Calculated properties

Compound & Space group & Theory & Remark & Frequency of the highest optical mode at Γ in the computed cell [cm-1] \\
\hline
rhombohedral Sb & R$\bar{3}$m, No. 166 & CHGNet 0.3.0 (machine-learned potential) & doubtful: it relaxed to a cell whose proportions differ from the given one's by over 8% & 71.35 \\